Simulation summary

crystal & space group & experiment & functional & result \\
\hline
cubic ZnV₄S₈ & F4̄3m, no. 216 & - & r2SCAN & bulk modulus B_0 77 GPa \\
trigonal CaFePuO₆ & P3̄1c, no. 163 & - & r²SCAN+U & V/N 13.5 Å³ per atom \\
trigonal CaHfCl₆ & P3̄1c, no. 163 & - & r²SCAN+rVV10 shifted to the HSE06 gap & photon energy at which the direct absorption coefficient reaches 1 μm⁻¹ 5.67 eV; calculated energy difference ΔE (absorption onset minus band gap) 0.13 eV; photon energy at which the direct absorption coefficient reaches 10 μm⁻¹ 5.75 eV; linear absorption coefficient (direct transitions, 589 nm) 0.00 per μm; limiting efficiency of a 0.5-micrometre-thick solar cell based on the direct absorption spectrum 0.0 % \\
orthorhombic BiTaW₂O₁₀ & Amm2, no. 38 & BiTaW2O10 (P-62m): density = 8300 kg/m³, or 8.3 g/cm³ & r2SCAN & energy above the convex hull 101 meV atom⁻¹; cohesive energy 6.16 eV/atom; D_calc 8.06 g/cm^3; formation energy E_f calculated with spin–orbit coupling (SOC) -2.220 eV/atom \\
rhombohedral Li₂Au₄AlSn & R3̄m, no. 166 & - & r2SCAN & reflectance dip wavelength 670 nm; reflectance at the dip minimum 67 % \\
cubic CuGaCr₄Se₈ & F4̄3m, no. 216 & - & r2SCAN & density of states at the Fermi level 0.012 per eV per atom \\
rhombohedral Li₄CuI₅ & R3m, no. 160 & - & r²SCAN+rVV10 & V/N 30.6 Å³ per atom \\
orthorhombic Ni₅Pd₆Cu & Immm, no. 71 & - & r2SCAN & EFG tensor eigenvalue V_zz for Cu -0.65 ×10²¹ V/m²; EFG asymmetry parameter η at the Cu site 0.07; absolute value of eQV_zz/h at the copper nucleus 3.48 MHz; frequency of the uppermost Cu NQR line 1.74 MHz \\
K2Yb2BiSb & P4mm & - & r²SCAN+rVV10 & ⟨q_Bader⟩(K) 0.75 e; ⟨q_Bader⟩(Yb) 1.22 e; ⟨q_Bader⟩(Bi) -1.95 e; ⟨q_Bader⟩(Sb) -2.00 e \\
tetragonal Mg₂Ag & I4/mmm, no. 139 & - & r2SCAN & bulk modulus B_0 55 GPa \\
monoclinic C₁₆H₁₄CaO₈ & C2/c, no. 15 & - & r²SCAN+rVV10 & average Bader volume of Ca 11.7 Å³; average Bader volume of H 5.2 Å³; average Bader volume of C 9.8 Å³; average Bader volume of O 17.6 Å³ \\
triclinic C₄H₅N₃O₅ & P1̄, no. 2 & - & r²SCAN+rVV10 & energy above the convex hull 313 meV atom⁻¹; cohesive energy 4.70 eV/atom; D_calc 1.87 g/cm^3 \\
monoclinic Zr₄AgSi₄ & C2/m, no. 12 & - & r2SCAN & shear modulus G 93.2 GPa; Young modulus 230 GPa; transverse contraction ratio 0.24; D_calc 6.12 g/cm^3; bulk modulus −V(∂P/∂V) 145 GPa; universal anisotropic index 0.18 \\
monoclinic C₅H₆ClCrNO₃ & Cc, no. 9 & - & r²SCAN+rVV10 shifted to the HSE06 gap & photon energy at which the direct absorption coefficient reaches 1 μm⁻¹ 4.22 eV; calculated energy difference ΔE (absorption onset minus band gap) 0.00 eV; photon energy at which the direct absorption coefficient reaches 10 μm⁻¹ 4.26 eV; linear absorption coefficient (direct transitions, 589 nm) 0.00 per μm; limiting efficiency of a 0.5-micrometre-thick solar cell based on the direct absorption spectrum 0.0 % \\
monoclinic La₄Mg₃Rh₂ & P2/m, no. 10 & - & r2SCAN & small-sphere absorption in water over the 400–700 nm range 21 μm²/μm³; small-sphere absorption in water over the 700–1350 nm range 5.9 μm²/μm³ \\
monoclinic Y₆As₂PSe₃ & C2/m, no. 12 & - & r2SCAN & absorptive part of the interband relative permittivity at 3 eV 5.7; absorptive part of the interband relative permittivity at 5 eV 8.1 \\
tetragonal ZrCo₂Si₂ & I4/mmm, no. 139 & - & r2SCAN & real part of the dielectric function at 633 nm 0.49; imaginary permittivity ε″ at 633 nm 17 \\
tetragonal MgZr & P4/nmm, no. 129 & - & r2SCAN & absorptive part of the interband relative permittivity at 0.5 eV 29; absorptive part of the interband relative permittivity at 0.75 eV 41; absorptive part of the interband relative permittivity at 1 eV 41; absorptive part of the interband relative permittivity at 1.25 eV 41; absorptive part of the interband relative permittivity at 1.5 eV 36; absorptive part of the interband relative permittivity at 2 eV 28 \\
CsPaO3 & Pm-3m & - & r2SCAN & VB1–VB2 splitting 0.00 eV \\
monoclinic Rb₂SiH₄ & P2₁/m, no. 11 & - & r2SCAN & effective hole mass along a direction tilted 6° from the normal to the b–c plane 1.0 m0; hole effective mass at 6 degrees from the crystallographic c direction 3.7 m0; hole effective mass along the b axis 5.9 m0 \\
monoclinic CaFe₂O₂(AsO₄)₂ & C2/m, no. 12 & - & r²SCAN+U & largest local spin moment inside an integration sphere 3.32 Bohr magnetons; energy of the lowest competing magnetic order relative to the lowest altermagnetic order -38 meV per magnetic atom \\
cubic La₃YO₆ & Ia3̄, no. 206 & - & r2SCAN & bulk modulus B_0 123 GPa \\
monoclinic CaPu₂Br₆ & C2/m, no. 12 & - & r²SCAN+rVV10 shifted to the HSE06 gap & calculated energy difference ΔE (absorption onset minus band gap) 0.05 eV; photon energy at which the direct absorption coefficient reaches 10 μm⁻¹ 1.44 eV; linear absorption coefficient (direct transitions, 589 nm) 15 per μm; limiting efficiency of a 0.5-micrometre-thick solar cell based on the direct absorption spectrum 31.5 % \\
hexagonal Ba₃GdRu₂O₉ & P6₃/mmc, no. 194 & - & r2SCAN & total magnetic moment per atom 0.00 μB per atom \\